DFT results

W3VS4Te4 in P3m1
functional: PBE+D3(BJ)
volume: 20 Å3/atom

Sc2In2GaN5 in R3m, (0001) plane strained biaxially by +0.75%
functional: DFT-LDA
strain energy: 1.644 meV atom⁻¹
average in-plane normal stress (+ tensile, − compressive): 3.426 GPa